Computed values

At the vdW-DF level, CaMgAu2 (space group P4/mmm) (+3.6% shear strain between [100] and [001]) (remark: without LO-TO splitting) shows a highest zone-center phonon of 226 cm⁻¹.
At the r2SCAN meta-GGA level, B5P2AsSb2 (space group C2) shows a mean electronic relative permittivity of 10.19 and a long-wavelength refractive index (mean over directions) of 3.193.
At the DFT (PBEsol) level, Na3La2AcTe6 (space group C2/m) shows a volume of 34.2 Å³ per atom.
According to AM05, CrZnSn2O6 (space group R3) has a density of states within about 0.2 eV of the Fermi level of 0.251 states/eV per atom, a spin polarisation near the Fermi level of 21.30 % and a largest spin moment on one atom of 2.990 μB.